When La₃AuGa₃Ge₂ in P6̄2m, No. 189 is calculated with DFT (PBEsol) (remark: without LO-TO splitting), the maximum zone-center phonon frequency (no LO-TO splitting) is 195 cm^-1.